{"formula": "hexagonal Rh6HfGe3P", "sg": "P-6m2, No. 187", "xc": "HISS", "density of states within about 0.4 eV of the Fermi level [states/eV per atom]": 0.299}
{"formula": "trigonal Zn3PtRhIrY3", "sg": "P3, No. 143", "case": "neutral Y vacancy (V_Y), supercell size: 27 atoms", "xc": "r²SCAN", "density of states within about 0.4 eV of the Fermi level [states/eV per atom]": 0.444}
{"formula": "Ca6LaTe8", "sg": "I4/mmm", "case": "neutral La interstitial, 30-atom cell", "xc": "r2SCAN+SOC", "density of states within about 0.4 eV of the Fermi level [states/eV per atom]": 0.172}
{"formula": "tetragonal Ni2PtMnN", "sg": "P4/mmm, No. 123", "xc": "BEEF-vdW", "density of states within about 0.4 eV of the Fermi level [states/eV per atom]": 0.999, "spin polarisation near the Fermi level [%]": -3.52, "largest spin moment on one atom [μB]": 3.189}